Calculated properties

YAl3N4 (Cm), Ga on Y's site, an ordered alloy by r²SCAN with HSE06 band edges + a polaron self-interaction correction (remark: a charge may not be stable; such peaks were too low in GaN) => PL band maximum ħω_max for radiative capture of a CBM electron in charge state +1 2.48 eV
bixbyite In2O3 (Ia-3), point defect B_{In}, on the 24d site with 6 O neighbours at a mean 2.19 Å by r²SCAN with HSE06 band edges + a polaron self-interaction correction (remark: a charge may not be stable; such peaks were too low in GaN) => PL band maximum ħω_max for radiative capture of a CBM electron in charge state +1 0.66 eV
α-quartz SiO2 (P3221), point defect N_{O} by r²SCAN with HSE06 band edges (remark: such peaks were too low in GaN; this method missed its lab check on levels) => PL band maximum ħω_max for radiative capture of a CBM electron in charge state 0 2.75 eV
beta-Si3N4 (P63/m), B on Si's site by r²SCAN with HSE06 band edges (remark: such peaks were too low in GaN; this method missed its lab check on levels) => PL band maximum ħω_max for radiative capture of a CBM electron in charge state 0 3.93 eV
HfO2 (Pca21), Pd on Hf's site by r²SCAN with HSE06 band edges (remark: such peaks were too low in GaN) => PL band maximum ħω_max for radiative capture of a CBM electron in charge state -1 2.02 eV
cubic BAs, point defect H_{i} by r²SCAN with HSE06 band edges (remark: such peaks were too low in GaN; not checked against measurements) => emission peak energy for radiative hole capture in charge state -1 0.52 eV
γ-InSe, point defect B_{Se}, on the 3a site with 3 In neighbours at a mean 2.65 Å by r²SCAN+rVV10 with HSE06 band edges (remark: such peaks were too low in GaN) => PL band maximum ħω_max for radiative capture of a CBM electron in charge state 0 0.50 eV
Cu2O (Pn-3m), point defect Cd_{Cu} by r²SCAN with HSE06 band edges (remark: such peaks were too low in GaN; this method missed its lab check on levels) => emission peak energy for radiative hole capture in charge state 0 1.10 eV
zinc-blende ZnTe, point defect Hf_{Zn} by r²SCAN+rVV10 with HSE06 band edges (remark: such peaks were too low in GaN) => PL band maximum ħω_max for radiative capture of a CBM electron in charge state +2 1.17 eV
C-type Y2O3, point defect Si_{O} by r²SCAN with HSE06 band edges (remark: an unsure finite-size correction; such peaks were too low in GaN) => emission peak energy for radiative hole capture in charge state +3 2.28 eV
2H-WS2 (P63/mmc), Ir on W's site by r²SCAN+rVV10 with HSE06 band edges (remark: such peaks were too low in GaN) => emission peak energy for radiative hole capture in charge state -1 0.67 eV
monoclinic ZrO2 (P21/c), interstitial Ru by r²SCAN with HSE06 band edges (remark: a lower state may be missing; such peaks were too low in GaN) => emission peak energy for radiative hole capture in charge state +1 1.34 eV
CaF2 (Fm-3m), point defect Ru_{i} by r²SCAN with HSE06 band edges (remark: a lower state may be missing; an unsure finite-size correction; such peaks were too low in GaN) => PL band maximum ħω_max for radiative capture of a CBM electron in charge state +2 3.29 eV
cubic InP (F-43m), point defect Fe_{In} by r²SCAN+rVV10 with HSE06 band edges (remark: such peaks were too low in GaN; this method missed its lab check on levels) => emission peak energy for radiative hole capture in charge state -1 0.80 eV
Al2MgO4 spinel (Fd-3m), point defect In_{Al} by r²SCAN with HSE06 band edges (remark: may be too deep; such peaks were too low in GaN) => emission peak energy for radiative hole capture in charge state -2 4.92 eV
cristobalite-like GeSe2 (I-42d), Ti on Ge's site by r²SCAN+rVV10 with HSE06 band edges (remark: a charge may not be stable; such peaks were too low in GaN; this method missed its lab check on levels) => emission peak energy for radiative hole capture in charge state -1 1.53 eV
wurtzite BeO (P63mc), point defect Si_{O} by r²SCAN with HSE06 band edges (remark: such peaks were too low in GaN) => emission peak energy for radiative hole capture in charge state 0 3.80 eV
wurtzite AlN (P63mc), Zn on Al's site by r²SCAN with HSE06 band edges + a polaron self-interaction correction (remark: such peaks were too low in GaN; this method missed its lab check on levels) => PL band maximum ħω_max for radiative capture of a CBM electron in charge state 0 3.78 eV
YAG (Al5Y3O12) (Ia-3d), point defect Na_{Y} by r²SCAN with HSE06 band edges + a polaron self-interaction correction (remark: such peaks were too low in GaN) => PL band maximum ħω_max for radiative capture of a CBM electron in charge state -1 2.90 eV
wurtzite GaN (P63mc), Pd on Ga's site by r²SCAN with HSE06 band edges (remark: such peaks were too low in GaN) => emission peak energy for radiative hole capture in charge state -1 1.76 eV
ferroelectric LiNbO3 (R3c), Mo on Li's site by r²SCAN with HSE06 band edges (remark: an unsure finite-size correction; such peaks were too low in GaN) => emission peak energy for radiative hole capture in charge state +4 1.67 eV
cubic BN, point defect W_{B} by r²SCAN with HSE06 band edges (remark: an unsure finite-size correction; such peaks were too low in GaN) => PL band maximum ħω_max for radiative capture of a CBM electron in charge state +2 3.87 eV
alpha-Al2O3 (R-3c), point defect P_{O} by r²SCAN with HSE06 band edges (remark: such peaks were too low in GaN; this method missed its lab check on levels) => emission peak energy for radiative hole capture in charge state -1 3.42 eV
diamond cubic Si (Fd-3m), Mn on Si's site by r²SCAN with HSE06 band edges (remark: such peaks were too low in GaN; this method missed its lab check on levels) => emission peak energy for radiative hole capture in charge state -1 0.72 eV